* BiO$_4$Ru (space group Pc, No. 7): DFT-r2SCAN mean atomic spin moment of ruthenium including its induced spin density 2.32 μ_B
* Br$_4$F$_2$Rb$_2$W (space group C2/m, No. 12): r2SCAN+U+rVV10 mean atomic spin moment of tungsten including its induced spin density 2 μ_B
* Br$_6$RbV$_2$ (space group C2/m, No. 12): DFT-r2SCAN mean atomic spin moment of vanadium including its induced spin density 2.5 μ_B
* Cl$_6$HTlV (space group P1, No. 1): r2SCAN+U+rVV10 mean atomic spin moment of vanadium including its induced spin density 1 μ_B
* NiPdPtIn (space group F-43m): DFT-r2SCAN (remark: With all its spins parallel, the crystal lies 7.8 meV per spin above this order in r2SCAN, which is far more than in the model. So its spins don't follow the model, and none of these values can be relied on) mean atomic spin moment of nickel including its induced spin density 0.67 μ_B
* ordered Ba$_{0.5}$Sr$_{0.5}$Fe$_2$O$_4$ (space group P$\bar{3}$1m, No. 162): DFT-r2SCAN mean atomic spin moment of iron including its induced spin density 4.57 μ_B
* Cu$_2$O$_5$Pr$_2$ (space group Pbam, No. 55): DFT-r2SCAN mean atomic spin moment of copper including its induced spin density 0.70 μ_B
* YMgCo (space group C2/m): DFT-r2SCAN mean atomic spin moment of cobalt including its induced spin density 0.89 μ_B
* Bi2PdF8 (space group C2/m): r2SCAN+rVV10 mean atomic spin moment of palladium including its induced spin density 2 μ_B
* Zr2Co3Ga (space group P63/mmc): DFT-r2SCAN mean atomic spin moment of cobalt including its induced spin density 1.08 μ_B
* TlWBr6 (space group C2/c): r2SCAN+U+rVV10 mean atomic spin moment of tungsten including its induced spin density 1 μ_B
* potassium vanadyl phosphate (KVO(PO$_4$)) (space group P2$_1$2$_1$2$_1$, No. 19): r2SCAN+U mean atomic spin moment of vanadium including its induced spin density 1 μ_B
* Cu3ZnMn4O12 (space group Im-3): DFT-r2SCAN mean atomic spin moment of copper including its induced spin density 0.81 μ_B, mean atomic spin moment of manganese including its induced spin density 2.85 μ_B
* O$_7$Ru$_2$Sr$_2$ (space group Fd$\bar{3}$m, No. 227): DFT-r2SCAN mean atomic spin moment of ruthenium including its induced spin density 2.73 μ_B
* Co$_3$SnZr$_2$ (space group P6$_3$/mmc, No. 194): DFT-r2SCAN mean atomic spin moment of cobalt including its induced spin density 1.49 μ_B
* Cu2VO3(PO4) (space group Cm): r2SCAN+U mean atomic spin moment of copper including its induced spin density 1 μ_B